Calculated properties

Within r2SCAN on HSE06 geometries, a Ni_i center in α-Al2O3 [R-3c] (charge +3, spin 1/2, about Ci symmetry, nucleus: Ni with 6 O at 1.85 to 1.98 Å and 2 Al at 2.27 to 2.28 Å, part of the defect and with the most spin) (remark: transition-metal guests' couplings missed their lab check; much of the isotropic part may be the PAW potential's error; the orbital term is left out, and may be large) is found to have an isotropic ⁶¹Ni hyperfine interaction of 52.3 MHz. Within DD-PBE0 on HSE06 geometries, a Ni_C center in C [Fd-3m] (charge 0, spin 1, about C3v symmetry, nucleus: Ni with 4 C at 1.76 to 1.77 Å, part of the defect and with the most spin) (remark: transition-metal guests' couplings missed their lab check; much of the isotropic part may be the PAW potential's error; the orbital term is left out, and may be large) is found to have an isotropic ⁶¹Ni hyperfine interaction of 18.2 MHz. Ni on Hf's site in HfSiO4 [I41/amd] (charge -2, spin 1, about C2v symmetry, nucleus: Ni with 6 O at 2.07 to 2.20 Å, part of the defect and with the most spin) was studied in r2SCAN on HSE06 geometries (remark: transition-metal guests' couplings missed their lab check; much of the isotropic part may be the PAW potential's error; the orbital term is left out, and may be large), where its isotropic ⁶¹Ni hyperfine interaction equals 61.4 MHz. A Ni_Zr center in monoclinic ZrO2 (charge 0, spin 1, about C1 symmetry, nucleus: Ni with 6 O at 1.86 to 2.18 Å, part of the defect and with the most spin) was studied in PBEsol on HSE06 geometries (remark: transition-metal guests' couplings missed their lab check; a lower, rearranged state exists; not a gapped ground state in this method; much of the isotropic part may be the PAW potential's error; the orbital term is left out, and may be large), where its isotropic ⁶¹Ni hyperfine interaction equals 25.9 MHz. Within hybrid DFT (HSE06), Ni on Al's site in wurtzite AlN [P63mc] (charge +1, spin 1, about C3v symmetry, nucleus: Ni with 4 N at 1.89 to 1.93 Å, part of the defect and with the most spin) (remark: transition-metal guests' couplings missed their lab check; may be spin-contaminated; much of the isotropic part may be the PAW potential's error; the orbital term is left out, and may be large) is found to have an isotropic ⁶¹Ni hyperfine interaction of 46.2 MHz.